fluorite CeO2, point defect Ta_Ce by r²SCAN (remark: this charge state isn't settled) => shortest Ta–O separation, defect charge +2 1.94 Å, off-center displacement of Ta (charge state +2) 0.17 Å, shortest Ta–O separation, defect charge 0 1.94 Å, off-center displacement of Ta (charge state 0) 0.01 Å
breakup of adsorbed SiOC(CF3)(CHC(CF3)(O)) into surface-bound hfac and one Si adatom on the rhodium (111) surface, hfac: hexafluoroacetylacetonate by rev-vdW-DF2 => d(O–Si) at the transition state for the bond being cleaved 2.56 Å, modulus of the imaginary harmonic frequency of the transition structure on a rigid slab 86 cm⁻¹, net QTAIM charge on the adsorbate in the transition state -0.25 e, zero-point energy correction to the forward activation energy -0.03 eV